crystal, symmetry, system, method, result, expt.
ordered W0.75Mo0.25STe, Pm, "neutral sulfur vacancy (site 4 of 4), 24-atom supercell, elemental reference states", PBE+D3(BJ), energy of formation 3.61 eV, -
(010) Al2As3Ga surface, Imm2, slab thickness = 12.1 Å, r2SCAN, ionization potential 5.42 eV, -
(001) Co3Fe2 surface, I4/mmm, slab thickness = 14.2 Å, PW91, "near-Fermi-level density of states (DOS, window half-width ≈ 0.2 eV) 0.652 states/eV per atom; spin polarization around the Fermi energy -57.82 %; maximum local spin moment 2.783 Bohr magnetons", -
HfTiO4, Pmc21, -, HSE06, theoretical largest energy gap near the Fermi level 4.110 eV; theoretical ε(lowest unoccupied) − ε(highest occupied) 4.110 eV, "HfTiO4 (orthorhombic, Pbcn): optical gap 3.42 eV (film, as deposited, indirect allowed transition, XPS Hf:Ti 0.48:0.52, optical absorption)"